First-principles data

Formula	Symmetry	Functional	Bulk modulus [GPa]
Ni2Y3Ge3	#63	r2SCAN meta-GGA	102
ZnIrPr2	#11	r2SCAN meta-GGA	73
ErCoRu	Imma	r2SCAN meta-GGA	141
BiY2	#139	r2SCAN+rVV10	56
Pt5Mn3	#65	r2SCAN meta-GGA	200
Mg3Sc9O2	#164	r2SCAN+rVV10	74
Ta3Bi2S6	#193	r2SCAN+rVV10	79
Zr2Hf3Sc	#189	r2SCAN meta-GGA	96
Ce2K2Se5	#64	r2SCAN+rVV10	39
InLa3Te6	#18	r2SCAN+rVV10	49
Ca3YPt4	I4/mmm	r2SCAN meta-GGA	85
AlInSc2	#123	r2SCAN meta-GGA	77
W4Nb	#166	r2SCAN meta-GGA	289
Ni3NaS3	#176	r2SCAN+rVV10	45
Ti4InAlN2	P-3m1	r2SCAN meta-GGA	162
ZrGe2O6	#136	r2SCAN meta-GGA	232